Calculated properties

* LuCu2 intermetallic (space group Imma), (111) single crystal, in-plane transport perpendicular to [1-10], fully diffuse surface scattering (p = 0): r²SCAN + a Boltzmann size-effect model (remark: not checked against measurements; its bulk resistivity comes from a calculation that missed its lab check) square-wire resistivity at 295 K (5 nm wide) 55.9 μΩ cm, square-wire resistivity at 295 K (10 nm wide) 39.8 μΩ cm, square-wire resistivity at 295 K (20 nm wide) 31.7 μΩ cm
* Lu2Au2In intermetallic (space group P4/mbm), (100) single crystal, in-plane transport perpendicular to [001], fully diffuse surface scattering (p = 0): RPBE + a Boltzmann size-effect model (remark: not checked against measurements; its bulk resistivity comes from a calculation that missed its lab check; the phonons aren't converged; the lattice has imaginary phonons at 295 K in one or more functionals) square-wire resistivity at 295 K (5 nm wide) 89.4 μΩ cm, square-wire resistivity at 295 K (10 nm wide) 71.9 μΩ cm, square-wire resistivity at 295 K (20 nm wide) 63.2 μΩ cm
* Pd2In intermetallic (space group Pnma), (011) single crystal, in-plane transport perpendicular to [100], fully diffuse surface scattering (p = 0): r²SCAN + a Boltzmann size-effect model (remark: not checked against measurements; its bulk resistivity comes from a calculation that missed its lab check) square-wire resistivity at 295 K (5 nm wide) 30.3 μΩ cm, square-wire resistivity at 295 K (10 nm wide) 18.8 μΩ cm, square-wire resistivity at 295 K (20 nm wide) 13.0 μΩ cm
* Ni2AuSn4 intermetallic (space group R-3m), (10-11) single crystal, in-plane transport perpendicular to [-12-10], fully diffuse surface scattering (p = 0): r²SCAN + a Boltzmann size-effect model (remark: not checked against measurements; its bulk resistivity comes from a calculation that missed its lab check) square-wire resistivity at 295 K (5 nm wide) 93.3 μΩ cm, square-wire resistivity at 295 K (10 nm wide) 54.7 μΩ cm, square-wire resistivity at 295 K (20 nm wide) 35.5 μΩ cm
* ScPtGa intermetallic (space group Pnma), (101) single crystal, in-plane transport perpendicular to [010], fully diffuse surface scattering (p = 0): r²SCAN + a Boltzmann size-effect model (remark: not checked against measurements; its bulk resistivity comes from a calculation that missed its lab check) square-wire resistivity at 295 K (5 nm wide) 74.7 μΩ cm, square-wire resistivity at 295 K (10 nm wide) 53.3 μΩ cm, square-wire resistivity at 295 K (20 nm wide) 42.8 μΩ cm
* lanthanum copper silicide (LaCu2Si2) (space group I4/mmm), (101) single crystal, in-plane transport perpendicular to [010], fully diffuse surface scattering (p = 0): r²SCAN + a Boltzmann size-effect model (remark: not checked against measurements; its bulk resistivity comes from a calculation that missed its lab check) square-wire resistivity at 295 K (5 nm wide) 37.7 μΩ cm, square-wire resistivity at 295 K (10 nm wide) 25.1 μΩ cm, square-wire resistivity at 295 K (20 nm wide) 18.6 μΩ cm
* Ni3Sn4 intermetallic (space group C2/m), (110) single crystal, in-plane transport perpendicular to [001], fully diffuse surface scattering (p = 0): r²SCAN + a Boltzmann size-effect model (remark: not checked against measurements; its bulk resistivity comes from a calculation that missed its lab check) square-wire resistivity at 295 K (5 nm wide) 76.8 μΩ cm, square-wire resistivity at 295 K (10 nm wide) 48.8 μΩ cm, square-wire resistivity at 295 K (20 nm wide) 34.7 μΩ cm
* MoCo2B4 (space group Immm), averaged over orientations, single crystal with fully diffuse surfaces: r²SCAN + spin-orbit coupling + a Boltzmann size-effect model (remark: not checked against measurements; its bulk resistivity comes from a calculation that missed its lab check) square-wire resistivity at 295 K (5 nm wide) 44.4 μΩ cm, square-wire resistivity at 295 K (10 nm wide) 28.1 μΩ cm, square-wire resistivity at 295 K (20 nm wide) 19.7 μΩ cm, square-wire resistivity at 295 K (50 nm wide) 14.7 μΩ cm